Formula; Symmetry; Case; Theory; Result
trigonal Sr3S2Se; P-3m1; in the unit cell of Ba3S2Se; r2SCAN; "mean distance to the nearest neighbour 3.237 Å; mean distance from the Sr site to its 6 nearest neighbours 3.248 Å"
hexagonal molybdenum diarsenide; P-6m2; in the unit cell of CrAs2; r2SCAN; "mean distance to the nearest neighbour 2.340 Å; mean distance from the Mo site to its 6 nearest neighbours 2.447 Å"
InAlS2; Pnma; on the lattice of InAlSe2; PBEsol; "mean distance to the nearest neighbour 2.399 Å; mean distance from the S site to its first shell of neighbours 2.302 Å"
CoB; P-6m2; on the lattice of RuB; r2SCAN; "mean distance to the nearest neighbour 2.178 Å; mean distance from the Co site to its 6 nearest neighbours 2.178 Å"
BeZnSnSiP4; I-4; on the lattice of BeCdSnSiP4; r2SCAN; "mean distance to the nearest neighbour 2.336 Å; mean distance from the Zn site to its 4 nearest neighbours 2.398 Å"
Pb6SiO8; F-43m; on the lattice of Sn6SiO8; HSE06; "mean distance to the nearest neighbour 1.985 Å; mean distance from the Pb site to its 2 nearest neighbours 2.160 Å"
triclinic RbAsCl3F; P1; -4.5% (001) biaxial strain, out-of-plane dimension fixed; PBEsol; mean distance to the nearest neighbour 2.303 Å
monoclinic Mo5NbZr2; C2/m; in the unit cell of Ti2NbMo5; r2SCAN; "mean distance to the nearest neighbour 2.712 Å; mean distance from the Zr site to its 14 nearest neighbours 2.928 Å"
hexagonal magnesium boronitride; -; -3% (0001) biaxial strain, out-of-plane dimension fixed; HSE06; "mean distance to the nearest neighbour 1.715 Å; shortest distance from B to its first shell of neighbours 1.330 Å; longest distance from B to its first shell of neighbours 1.330 Å"
orthorhombic Hg2ZnCdSTe3; Amm2; -2.4% (001) biaxial strain, out-of-plane dimension fixed; r2SCAN; "mean distance to the nearest neighbour 2.572 Å; shortest distance from Te to its first shell of neighbours 2.577 Å; longest distance from Te to its first shell of neighbours 2.804 Å"
monoclinic In2GeBr2I2; C2/m; in the unit cell of In2SnBr2I2; PBEsol; "mean distance to the nearest neighbour 3.029 Å; mean distance from the Ge site to its 6 nearest neighbours 2.915 Å"
rhombohedral AlSc2K3Sb3H3; R3; in the unit cell of Rb3Sc2AlSb3H3; r2SCAN; "mean distance to the nearest neighbour 2.304 Å; mean distance from the K site to its 3 nearest neighbours 2.899 Å"
rhombohedral YNa2AgCl6; R3; in the unit cell of KNa2YCl6; PBEsol; "mean distance to the nearest neighbour 2.597 Å; mean distance from the Ag site to its 6 nearest neighbours 3.099 Å"
orthorhombic CaBa2S3; Immm; in the unit cell of Ba2SrS3; r2SCAN; "mean distance to the nearest neighbour 3.074 Å; mean distance from the Ca site to its 6 nearest neighbours 3.052 Å"
WZ gallium(III) arsenide; -; under +4.5% shear between [0001] and [11-20]; HSE06; "mean distance to the nearest neighbour 2.447 Å; shortest distance from Ga to its first shell of neighbours 2.447 Å; longest distance from Ga to its first shell of neighbours 2.471 Å"
β-cristobalite silicon dioxide; I-42d; +2% strain along the [110] axis, no transverse cell relaxation; r2SCAN; "mean distance to the nearest neighbour 1.613 Å; shortest distance from Si to its first shell of neighbours 1.613 Å; longest distance from Si to its first shell of neighbours 1.613 Å"